Calculated properties

r2SCAN+U run on tetragonal TlCrF3 in P4/mbm finished: formation enthalpy = -2.42 eV per atom
r²SCAN run on hexagonal CaLa5Zn3 in P63/mcm finished: formation enthalpy = -0.18 eV per atom
r²SCAN run on CaHf(AsO4)2 in I-4m2 finished: formation enthalpy = -2.38 eV per atom
r²SCAN run on monoclinic Ag6F5 in C2/m finished: formation enthalpy = -1.06 eV per atom